DFT results

aminated (001) surface of monoclinic HfO$_{2}$ with bridging NH$_{2}$ and OH densities of 3.8 and 3.8 nm⁻², respectively, reaction N-H* + HfCl4 → N-HfCl3* + HCl at a full inhibitor layer of butanethiol (bound by BuSH + NH2* → C4H9S* + NH3; 3.8 per nm²), less one molecule per cell,, 1.06 nm² supercell, gas pressure 10 Pa by transition-state theory on HSE06-D3(BJ)//r2SCAN+rVV10 (remark: not checked against measurements; an unconfirmed saddle; the slab has a lower form; with estimated vibrations) -> lg(k/s⁻¹) for the reaction starting from the adsorbed state, 250 °C -8.5
methylated a-SiO$_{2}$ representing SiOCH, with surface densities of 2.8 nm⁻² for Si-CH$_{3}$ and 1.4 nm⁻² for OH, reaction AlH3(NMe3) → AlH3* + NMe3 (AlH3(NMe3) = trihydrido(trimethylamine)aluminium) at a full inhibitor layer of (dimethylamino)trimethylsilane (bound by SiMe3(NMe2) + H* → SiC3H9* + C2H7N; 0.7 per nm²), 1.45 nm² supercell, gas pressure 10 Pa by transition-state theory on ωB97M-V//r2SCAN+rVV10 (remark: not checked against measurements; no saddle was found; one patch of a glass that a learned potential made; the products lie above the transition state; the slab may have a lower form; with estimated vibrations) -> log10 of the reactive sticking probability at 250 °C -7.5
clean TiN(100) surface, reaction C2H5S* + H2 → EtSH + H* at a full inhibitor layer of ethanethiol (bound by EtSH → C2H5S* + ½ H2; 5.0 per nm²), 1.78 nm² supercell, gas pressure 10 Pa by transition-state theory on optB88-vdW//r2SCAN+rVV10 (remark: r2SCAN+rVV10 missed its lab check on layers' densities and losses; from a constrained structure, not a true saddle; with estimated vibrations) -> Arrhenius activation energy E$_{a}$ with the adsorbed state as initial state, T = 250 °C 0.88 eV, lg(k/s⁻¹) for the reaction starting from the adsorbed state, 250 °C 5.5, log10 of the reactive sticking probability at 250 °C -14.1
bare W(110), reaction Ru(tmm)(CO)3 → C7H5O3Ru* + H* (by C-H scission; Ru(tmm)(CO)3 = tricarbonyl(trimethylenemethane)ruthenium) at a full inhibitor layer of butanal (bound by butanal → C4H7O* + ½ H2; 4.0 per nm²), less one molecule per cell,, 1.48 nm² cell, gas at 10 Pa by transition-state theory on r2SCAN+rVV10 (remark: not checked against measurements; from a constrained structure, not a true saddle; no path to this product was searched; the inhibitors move aside, over an unknown barrier; the top may be a constrained point on the way into the layer; with estimated vibrations) -> log10 of the net rate per site in s⁻¹ at 150 °C, for this reaction in the absence of competing ones -4.6, log10 of the net rate per site in s⁻¹ at 250 °C, for this reaction in the absence of competing ones -4.4, log10 of the net rate per site in s⁻¹ at 350 °C, for this reaction in the absence of competing ones -4.2
bare Ru(0001), reaction C7H15F3NSi* → CH2* + C6H13F3NSi* at a full inhibitor layer of (dimethylamino)dimethyl(3,3,3-trifluoropropyl)silane (bound by SiMe2(C2H4CF3)(NMe2) → SiC7H15NF3* + ½ H2; 1.9 per nm²), 1.57 nm² cell by r2SCAN+rVV10 (remark: this method missed its lab check on layers' densities and losses; the products may lie far above their lowest places) -> ΔE$_{rxn}$ to the adsorbed products -0.31 eV